First-principles data

compound & symmetry & functional & result \\
\hline
Zr$_{2}$VGe$_{3}$Sb$_{3}$ & P4/nmm, No. 129 & r2SCAN & highest magnetic moment on any atom 0.42 Bohr magnetons; saturation magnetization 0.00 T; magnitude of the spin polarisation of the Fermi-level density of states 0.0 %; E(lowest non-FM order) − E(FM) 0.0 meV per magnetic atom \\
Nb$_{5}$B$_{12}$ & P6/mmm, No. 191 & PBE & average volume per atom 10 Å^3/atom \\